Calculations on Ge5SSe3Te (space group R3m) (at 1.5 GPa) with DFT (PBEsol) yield a frequency of the lowest Γ-point optical mode (negative values denote imaginary frequencies) of 48.04 cm⁻¹.
With vdW-DF3-opt2, we obtain for In5Ga2As3Bi4 (space group R3m) (remark: doubtful: it includes the strain energy of another functional's geometry) an enthalpy of formation of 0.0 eV per atom.
Calculations on HfSn2SiO8 (space group Cmm2) with MS0 (remark: doubtful: it includes the strain energy of another functional's geometry) yield an enthalpy of formation of -2.5 eV per atom.
Calculations on CsNdS2 (space group R-3m) with DFT (r2SCAN) yield an enthalpy of formation of -2.1 eV per atom.
With DFT (PBEsol), we obtain for Sr3As2 (space group P-3m1) a conduction-band effective mass of 0.42 m0.
Calculations on ordered Mg0.5Hg0.5Se (space group Pmn21) with DFT (LDA) yield a calculated lowest direct band-gap energy E_dir of 0.412 eV.
With DFT (LDA), we obtain for Ba2Cd2In (space group Immm) a DOS within ~0.2 eV of EF of 0.831 states/eV per atom.
With DSH, we obtain for InAlPAs (space group P3m1) (uniaxial strain ∥ [1-100]: -1.5%) a calculated band gap of 2.1 eV.
With DFT (PBEsol), we obtain for KLaHf2O6 (space group P4/mmm) (remark: without LO-TO splitting) a highest optical phonon frequency at Γ of 780 cm⁻¹.
With rev-vdW-DF2, we obtain for ScAsSe3 (space group P21/m) a calculated band gap of 0.8 eV.
With hybrid DFT (HSE06), we obtain for Mn2AlSi (space group Immm) (remark: doubtful: it relaxed to a cell whose proportions differ from the given one's by over 8%) a DOS within ~0.4 eV of EF of 0.454 states/eV per atom, a degree of spin polarisation around EF of -35.86 % and a maximum spin magnetic moment on a single atom of 3.909 Bohr magnetons.
Calculations on CoNi2 (space group I4/mmm) (+1% biaxial strain in (001), no Poisson relaxation) with DFT (r2SCAN) yield a calculated band gap of 0.0 eV.